Computed values

| formula | space group | system | functional | remark | result |
|---|---|---|---|---|---|
| Cd$_{3}$BeTe$_{4}$(103) surface | I$\bar{4}$2m, no. 121 | - | r2SCAN | - | surface energy σ 0.4 J m⁻² |
| AgGa5S8 | P-42m | - | a fit to the RPA's screening (on r2SCAN's bands) | - | inverse screening length 1.25 Å⁻¹ |
| monoclinic Gd$_{2}$MoO$_{6}$ | - | - | a symmetry test for piezoelectricity | - | max. harvester FoM e$_{31}$,f²/ε 0.0 GPa; hydrostatic piezoelectric charge coefficient 0.0 pC/N; maximum shear piezoelectric coefficient 0.0 pC/N; highest piezoelectric coupling k² for thickness-shear vibration 0.0 % |
| CsW(PO$_{4}$)$_{2}$ | C2/m, no. 12 | - | TASK | - | calculated E$_{g}$,dir^TASK − E$_{g}$,fund^TASK 0.22 eV |
| BaZnGeSe$_{4}$ | Ama2, no. 40 | - | HSE06 with spin-orbit coupling where it matters, at 300 K | - | HSE06 electron DOS mass 0.43 m₀ |
| ScCu2P2 | P-3m1 | (10-11) surface | r2SCAN | - | work function 4.7 eV |
| Mg$_{2}$InSbO$_{6}$(10$\bar{1}$7) surface | R3, no. 146 | - | r2SCAN | may be polar | surface energy σ 1.3 J m⁻² |
| PaPt$_{2}$Al | P6$_{3}$/mmc, no. 194 | - | r2SCAN | - | crystallographic density D$_{x}$ 14.23 g/cm³; formation energy with respect to competing phases -28 meV/atom; cohesive energy 6.45 eV per atom; density of states at the Fermi energy 0.67 per eV per atom |
| Fe$_{2}$NiB(110) surface | Pnma, no. 62 | - | r2SCAN | - | surface energy σ 2.6 J m⁻² |
| ZrPd2 | I4/mmm | - | r2SCAN | - | formation energy from the elements -0.8 eV per atom |
| Sc$_{4}$GeTe$_{3}$ | C2/m, no. 12 | spin-orbit: if heavy | the Boltzmann equation for a metal (r2SCAN, scaled by Ziman's formula, with PBEsol's spin-orbit correction) | - | resistivity due to phonon scattering at 77 K, calculated with Ziman's formula 5.53 μΩ cm |
| Sc2CoGe2 | C2/m | (20-1) surface | r2SCAN | - | surface energy σ 1.1 J m⁻² |
| VPt$_{8}$(411) surface | I4/mmm, no. 139 | - | r2SCAN | - | surface energy σ 1.9 J m⁻² |
| NiPdTe | P4/nmm | - | r2SCAN+rVV10 | - | formation energy from the elements -0.2 eV per atom |
| chalcopyrite CuGaTe$_{2}$ | I$\bar{4}$2d, no. 122 | - | HSE06 | - | N$_{v}$*K* for holes (HSE06) 1.3; smallest eigenvalue of the HSE06 hole effective mass tensor 0.38 m₀; HSE06 hole effective mass along the heaviest direction 0.40 m₀; minimum same-k energy spacing between the topmost valence band and the next near the valence band maximum in HSE06 0.02 eV; assured hole Fermi surface complexity factor (HSE06) 1.3; assured hole density-of-states effective mass (HSE06) 0.48 m₀ |
| ordered Mg$_{0.25}$Zn$_{0.75}$Se | P$\bar{4}$3m, no. 215 | - | r2SCAN | - | crystallographic density D$_{x}$ 4.71 g/cm³; formation energy with respect to competing phases 14 meV/atom; cohesive energy 3.02 eV per atom |
| Fe$_{4}$AlGe(20$\bar{1}$) surface | C2/m, no. 12 | - | r2SCAN | - | surface energy σ 1.8 J m⁻² |
| AgCuZnSnTe$_{4}$ | I$\bar{4}$, no. 82 | - | r2SCAN | - | λ (r2SCAN, 0.1 holes/atom) 0.26; logarithmic average phonon frequency ω$_{log}$ at 0.1 holes per atom in r2SCAN 7.3 meV; superconducting critical temperature T$_{c}$ at a hole doping of 0.1 per atom (anisotropic theory, r2SCAN) 0.0 K; r2SCAN superconducting transition temperature at a doping of 0.1 holes per atom 0.0 K |
| Mn$_{3}$O$_{5}$(OH) | Cm, no. 8 | (201) slab | r2SCAN | may be polar | surface energy σ 0.8 J m⁻² |
| Ti2Ni3Cu3 | R32 | - | a learned potential, quasi-harmonic to first order, on a structure that the potential relaxed and DFT didn't | - | α$_{L}$ (directional avg., 300 K, ML potential) 11.0 ppm/K; average Grüneisen parameter at 300 K from a machine-learning potential 1.70; thermal pressure coefficient at 300 K from a machine-learning potential 5.25 MPa/K; axial thermal expansivity along a at T = 300 K using a machine-learned force field 6.2 ppm/K; linear thermal expansion coefficient along the b axis at 300 K from a machine-learned potential 6.2 ppm/K; linear thermal expansion coefficient α$_{c}$ at 300 K calculated with a machine learning interatomic potential 20.6 ppm/K |
| Zr$_{2}$V$_{2}$C$_{3}$(31$\bar{1}$) surface | C2/m, no. 12 | - | r2SCAN | - | surface energy σ 2.0 J m⁻² |
| Cs2AsTe3 | P21/c | - | r2SCAN+rVV10 | - | crystallographic density D$_{x}$ 4.76 g/cm³; formation energy with respect to competing phases 6 meV/atom; cohesive energy 2.79 eV per atom |
| CsCl-type ScZn | - | - | r2SCAN | - | crystallographic density D$_{x}$ 4.96 g/cm³; formation energy with respect to competing phases -56 meV/atom; cohesive energy 3.16 eV per atom; density of states at the Fermi energy 0.747 per eV per atom |
| Mg$_{2}$ScCr$_{3}$S$_{8}$ | R$\bar{3}$m, no. 166 | temperature: 300 | PBEsol | - | τ$_{4ph}$⁻¹/τ$_{tot}$⁻¹ of heat-carrying modes (300 K, BTE, PBEsol) 7.9 %; phonon mean free path at 50% cumulative lattice thermal conductivity at 300 K (BTE, PBEsol) 128.4 nm |
| W$_{2}$Mo$_{3}$Si$_{3}$ | Ibam, no. 72 | - | r2SCAN | - | crystallographic density D$_{x}$ 10.80 g/cm³; formation energy with respect to competing phases 19 meV/atom; cohesive energy 6.15 eV per atom; density of states at the Fermi energy 0.47 per eV per atom |
| GaAs$_{3}$O$_{6}$ | Cmc2$_{1}$, no. 36 | - | r2SCANh | without LO-TO splitting | maximum zone-center phonon frequency (no LO-TO splitting) 849 1/cm |
| AgFeV$_{2}$O$_{7}$ | P$\bar{1}$, no. 2 | - | HSE06, on the structure from r2SCAN+U, of the electrons alone, at long wavelengths | - | refractive index 2.163; n$_{max}$ − n$_{min}$ 0.082 |
| Mg$_{5}$Ta$_{3}$N$_{8}$ | R$\bar{3}$m, no. 166 | - | r2SCAN, intrinsic part, bands filled at 300 K | - | collinear spin Hall conductivity from r2SCAN with spins parallel to the spin current 14 ħ/e S/cm; spin-Hall conductivity (SHC) at the r²SCAN level 3 ħ/e S/cm |
| Y$_{3}$TiN$_{4}$(010) surface | Cmmm, no. 65 | - | r2SCAN | - | surface energy σ 1.1 J m⁻² |
| MgMo2O4 | Fd-3m | - | r2SCAN+U with the gap of HSE06, with independent particles | - | k$_{film}$(365 nm) 0.23; real part of the film's complex refractive index at 365 nm 2.61 |
| Ca$_{2}$Ir$_{3}$O$_{8}$(0001) surface | R$\bar{3}$m, no. 166 | - | r2SCAN | - | surface energy σ 0.9 J m⁻² |
| Ga$_{2}$SnTe | P$\bar{4}$m2, no. 115 | - | HSE06 | - | calculated smallest direct band-gap energy E$_{g}$,dir 0.37 eV; calculated band gap with SOC 0.17 eV; crystallographic density D$_{x}$ 5.30 g/cm³; formation energy with respect to competing phases 50 meV/atom |